DFT results

r2SCAN run on non-crystalline In–Ga–Zn oxide with [In]:[Ga]:[Zn] = 2:1:3, In atom (bonded to 6 O at 2.11 to 2.53 Å), quenched structure 6, no defects (remark: such values missed their lab check, which had only other elements; a learned potential made the glass) finished: C_Q (e²qQ/h) of ¹¹⁵In = 145 MHz, EFG asymmetry parameter η = 0.74
HSE06 on r2SCAN geometries run on non-crystalline In–Ga–Zn oxide with [In]:[Ga]:[Zn] = 3:1:1, In atom (with a share of the trapped electrons; neighbours O at 2.16, 2.18, 2.31 and 2.57 Å; nearest metal Zn at 2.68 Å; 2.62 Å from the defect) at an O vacancy holding one H (charge -1; as H on metal; the missing O was bonded to 2 In and 2 Zn; nearest metals Zn at 1.8 Å, Zn at 1.9 Å, In at 2.1 Å, In at 2.6 Å and Zn at 3.7 Å) (remark: such values missed their lab check, which had only other elements; a learned potential made the glass; it may ionize in a larger cell; metals trap two of the electrons, and in HSE06 such forms are almost never as stable as charge +1) finished: C_Q (e²qQ/h) of ¹¹⁵In = -301 MHz, EFG asymmetry parameter η = 0.64
r2SCAN run on amorphous In-Ga oxide (In:Ga = 2:1), In atom (bonded to 5 O at 2.05 to 2.23 Å), defect-free, quenched sample 6 (remark: such values missed their lab check, which had only other elements; a learned potential made the glass; the sign means little, as η is near 1) finished: C_Q (e²qQ/h) of ¹¹⁵In = 265 MHz, EFG asymmetry parameter η = 0.99
r2SCAN run on non-crystalline In–Ga–Zn oxide with [In]:[Ga]:[Zn] = 1:4:1, In atom (bonded to 4 O; to 5 O without the defect; 3.95 Å from the defect) at an O vacancy holding two H (charge +2; as one H on metal and a hydroxyl; the missing O was bonded to 3 Ga; nearest metals Ga at 1.5 Å, Zn at 2.9 Å, Ga at 3.0 Å, Ga at 3.0 Å and Ga at 3.0 Å) (remark: such values missed their lab check, which had only other elements; a learned potential made the glass; includes a lasting rearrangement of the glass) finished: C_Q (e²qQ/h) of ¹¹⁵In = 371 MHz, EFG asymmetry parameter η = 0.76
r2SCAN run on non-crystalline In–Ga–Zn oxide with [In]:[Ga]:[Zn] = 3:2:1, In atom (bonded to 6 O at 2.04 to 2.35 Å) (the lower in coupling of 2 such), quenched structure 5, no defects (remark: such values missed their lab check, which had only other elements; a learned potential made the glass; the sign means little, as η is near 1) finished: C_Q (e²qQ/h) of ¹¹⁵In = -209 MHz, EFG asymmetry parameter η = 0.98
HSE06 on r2SCAN geometries run on amorphous form of In₂O₃, In atom (bonded to 5 O; to 4 O without the defect; 3.61 Å from the defect) at interstitial H (charge -1; as a hydroxyl; nearest metals In at 2.6 Å, In at 2.7 Å, In at 2.8 Å, In at 3.5 Å and In at 3.6 Å) (remark: such values missed their lab check, which had only other elements; a learned potential made the glass; the structure isn't a minimum in HSE06; it may ionize in a larger cell; metals trap two of the electrons, and in HSE06 such forms are almost never as stable as charge +1; includes a lasting rearrangement of the glass) finished: C_Q (e²qQ/h) of ¹¹⁵In = -211 MHz
r2SCAN run on amorphous indium gallium oxide with an atomic In:Ga ratio of 1:2, In atom (bonded to 5 O at 2.08 to 2.19 Å), quenched structure 3, no defects (remark: such values missed their lab check, which had only other elements; a learned potential made the glass) finished: C_Q (e²qQ/h) of ¹¹⁵In = 208 MHz, EFG asymmetry parameter η = 0.47
r2SCAN run on amorphous In-Ga-Zn oxide (In:Ga:Zn = 2:1:2), In atom (neighbours O at 2.09, 2.12, 2.18 and 2.18 Å; H at 1.81 Å; nearest metal Zn at 2.87 Å; 1.81 Å from the defect) at interstitial H (charge -1; as H on metal; nearest metals In at 1.8 Å, Zn at 1.9 Å, Ga at 2.7 Å, Zn at 2.8 Å and In at 3.6 Å) (remark: such values missed their lab check, which had only other elements; a learned potential made the glass; usually not the lowest form at this charge; includes a lasting rearrangement of the glass) finished: C_Q (e²qQ/h) of ¹¹⁵In = 280 MHz, EFG asymmetry parameter η = 0.57
r2SCAN run on amorphous In-Ga oxide (In:Ga = 3:1), In atom (bonded to 5 O; 2.65 Å from the defect) at an O vacancy holding one H (charge +1; as H on metal; the missing O was bonded to 3 In and 1 Ga; nearest metals In at 2.0 Å, In at 2.1 Å, Ga at 2.1 Å, In at 2.7 Å and Ga at 3.7 Å) (remark: such values missed their lab check, which had only other elements; a learned potential made the glass; the sign means little, as η is near 1) finished: C_Q (e²qQ/h) of ¹¹⁵In = -209 MHz, EFG asymmetry parameter η = 0.91
r2SCAN run on amorphous indium zinc oxide with an atomic In:Zn ratio of 2:1, In atom (bonded to 5 O; 3.69 Å from the defect) at interstitial H (charge -1; as a hydroxyl; nearest metals In at 2.4 Å, In at 2.6 Å, Zn at 2.7 Å, Zn at 2.7 Å and In at 2.8 Å) (remark: such values missed their lab check, which had only other elements; a learned potential made the glass; it may ionize in a larger cell; metals trap two of the electrons, and in HSE06 such forms are almost never as stable as charge +1) finished: C_Q (e²qQ/h) of ¹¹⁵In = -156 MHz, EFG asymmetry parameter η = 0.32
LAK on r2SCAN geometries run on non-crystalline In–Ga–Zn oxide with [In]:[Ga]:[Zn] = 10:1:1, In atom (bonded to 6 O; 3.37 Å from the defect) at two interstitial H from a split H2 (charge 0; as one H on metal and a hydroxyl; the metals nearest to either H are In at 1.9 Å, In at 2.0 Å, In at 2.5 Å, In at 2.6 Å and In at 2.7 Å) (remark: such values missed their lab check, which had only other elements; a learned potential made the glass) finished: C_Q (e²qQ/h) of ¹¹⁵In = -87 MHz
HSE06 on r2SCAN geometries run on amorphous indium zinc oxide with an atomic In:Zn ratio of 5:1, In atom (bonded to 5 O at 2.09 to 2.22 Å) (the lower in coupling of 2 such), quenched structure 6, no defects (remark: such values missed their lab check, which had only other elements; a learned potential made the glass) finished: C_Q (e²qQ/h) of ¹¹⁵In = 138 MHz
HSE06 on r2SCAN geometries run on non-crystalline In–Ga–Zn oxide with [In]:[Ga]:[Zn] = 5:1:6, In atom (bonded to 6 O; 3.40 Å from the defect) at an O vacancy (charge +2; the missing O was bonded to 4 Zn; nearest metals Zn at 2.5 Å, Zn at 2.6 Å, Zn at 2.6 Å, Zn at 2.9 Å and Zn at 3.0 Å) (remark: such values missed their lab check, which had only other elements; a learned potential made the glass) finished: C_Q (e²qQ/h) of ¹¹⁵In = -239 MHz
HSE06 on r2SCAN geometries run on non-crystalline In–Ga–Zn oxide with [In]:[Ga]:[Zn] = 1:2:1, In atom (bonded to 6 O; 3.00 Å from the defect) at interstitial H (charge +1; as a hydroxyl; nearest metals Ga at 2.5 Å, Ga at 2.5 Å, Zn at 2.9 Å, In at 3.0 Å and In at 3.9 Å) (remark: such values missed their lab check, which had only other elements; a learned potential made the glass) finished: C_Q (e²qQ/h) of ¹¹⁵In = 229 MHz
LAK on r2SCAN geometries run on amorphous indium zinc oxide with an atomic In:Zn ratio of 1:1, In atom (bonded to 4 O and 2 H; to 6 O without the defect; 1.86 Å from the defect) at an O vacancy holding two H (charge 0; as two H on metals; the missing O was bonded to 3 In and 1 Zn; nearest metals Zn at 1.9 Å, In at 2.1 Å, In at 2.2 Å, In at 2.8 Å and In at 3.0 Å) (remark: such values missed their lab check, which had only other elements; a learned potential made the glass) finished: C_Q (e²qQ/h) of ¹¹⁵In = 222 MHz
HSE06 on r2SCAN geometries run on amorphous In-Ga oxide (In:Ga = 1:1), In atom (bonded to 5 O at 2.04 to 2.29 Å), defect-free, quenched sample 5 (remark: such values missed their lab check, which had only other elements; a learned potential made the glass) finished: C_Q (e²qQ/h) of ¹¹⁵In = 205 MHz